Computed values

Zn in place of one Si atom 4.4 Å below the Co/Si-terminated CoSi(100) surface by rev-vdW-DF2 → signed vertical distance of Zn above the clean slab's top atoms -4.39 Å, off-site relaxation distance of zinc 0.01 Å, shortest Zn–Co distance 2.41 Å, shortest Zn–Si distance 2.69 Å, Bader net atomic charge Q(Zn) 0.24 e, maximum displacement of the host atoms 0.11 Å